Formula	Symmetry	System	Method	Remark	Result
Ni3Hf	I4/mmm	-	DFT (r2SCAN)	-	net transport spin polarization along the majority-spin direction 0.00 %; smallest principal value of the plasma frequency tensor 1.75 eV; highest Drude plasma frequency along any direction 3.42 eV; ρ_0λ 26.5 10⁻¹⁶ Ω m²; resistivity × electron MFP, best axis 20.7 10⁻¹⁶ Ω m²; ρλ along the worst axis 60.3 10⁻¹⁶ Ω m²
ordered Mg0.25Cd0.25Zn0.5Se	I-42m	-	HSEsol	-	calculated VBM–CBM gap 2.32 eV
Ti22Ta2O49	Pm	neutral O vacancy, O-rich	r2SCAN+U	-	formation enthalpy 0.90 eV
Mn3Os2Si	Immm	-	DFT (r2SCAN)	-	mean atomic volume 13.1 Å³/atom
In15CmTe8Se16	Cm	-	r2SCAN+rVV10	-	ΔE_f -0.63 eV atom⁻¹
BeMgS2	I-42d	-	r2SCAN+rVV10	-	ρ 2.24 g/cm3; energy relative to competing phases 76 meV atom⁻¹; atomization energy per atom 4.36 eV atom⁻¹
NiPd3Si4	P21/m	-	DFT (r2SCAN)	-	ρ 7.22 g/cm3; energy relative to competing phases 37 meV atom⁻¹; atomization energy per atom 4.93 eV atom⁻¹; electronic DOS g(E_F) 0.26 per eV per atom
hexagonal antiperovskite Ba3SbN	P63/mmc	-	r2SCAN+rVV10	-	shear modulus 16 GPa; modulus of elasticity 42 GPa
Mg4TeSe3	Pmn21	-	r2SCAN+rVV10	-	ρ 3.46 g/cm3; energy relative to competing phases 30 meV atom⁻¹; atomization energy per atom 3.57 eV atom⁻¹
(10-10)-oriented ZrPt2Ba3O9 surface	P63/mmc	on: cation	DFT (r2SCAN)	with the NH3 split	adsorption energy of NH3 at a cation site -1.33 eV
Mn15O16	Cmmm	-	r2SCAN+U	-	shear modulus 64 GPa; modulus of elasticity 168 GPa
Ta4CN3	Fmm2	-	DFT (r2SCAN)	-	magnetic moment 0.00 μ_B/atom